Simulation summary

Q: What does r²SCAN on HSE06 geometries give for F on O's site next to La on Hf's site in HfZrO4 (Pc) (polar orthorhombic phase, Hf and Zr in alternate (001) planes, charge +1, spin 1/2, on the O site with 1 Hf and 2 Zr at a mean 2.11 Å, about C1 symmetry, nucleus: Zr with 7 O at 2.01 to 2.35 Å, 2.11 Å from the atom with the most spin) (remark: a lower, rearranged state exists)?
A: The ⁹¹Zr quadrupole coupling constant C$_{Q}$ is -15.8 MHz and the local spin population from Voronoi analysis is -0.011 electrons.

Q: What does r²SCAN on HSE06 geometries give for the La$_{Zr}$–V$_{O}$ pair in monoclinic ZrO$_{2}$ (P2$_{1}$/c) (charge +2, spin 1/2, on the O site with 3 Zr at a mean 2.09 Å, about C1 symmetry, nucleus: Zr with 7 O at 2.04 to 2.25 Å, 2.21 Å from the atom with the most spin)?
A: The ⁹¹Zr quadrupole coupling constant C$_{Q}$ is 24.9 MHz and the local spin population from Voronoi analysis is -0.013 electrons.